Computed values

crystal	case	method	remark	mean reaction energy per molecule [eV]	ΔEr of re-attaching the weakest-held molecule [eV]
bare W(110) surface	full inhibitor layer of phenylphosphonic acid (bound by PhPO3H2 → PC6H6O3* + ½ H2), 1.48 nm² cell, 2.0 molecules per nm²	optB88-vdW//r²SCAN+rVV10	r2SCAN+rVV10 missed its lab check on layers' densities and losses	-4.55	-4.30
clean (110) surface of RuO2	full inhibitor layer of aniline (bound by aniline → C6H6N* + H*), 1.18 nm² cell, 1.7 molecules per nm²	RPBE//r²SCAN+rVV10	r2SCAN+rVV10 missed its lab check on layers' densities and losses; another form of the layer is likelier; its electronic state is in doubt	-0.57	-0.59
bare Cu(111) surface	full inhibitor layer of (dimethylamino)trimethylsilane (bound by SiMe3(NMe2) → SiC5H14N* + ½ H2), 1.48 nm² cell, 2.7 molecules per nm²	rev-vdW-DF2//r²SCAN+rVV10	r2SCAN+rVV10 missed its lab check on layers' densities and losses; the full layer is unfavourable at 200 °C and 100 Pa; the full layer's count is a toss-up; this layer may not form	0.28	0.39
bare Ru(0001) surface	full inhibitor layer of acetone (bound by acetone → C3H5O* + ½ H2), 1.57 nm² cell, 4.4 molecules per nm²	rev-vdW-DF2//r²SCAN+rVV10	r2SCAN+rVV10 missed its lab check on layers' densities and losses	-0.90	-0.62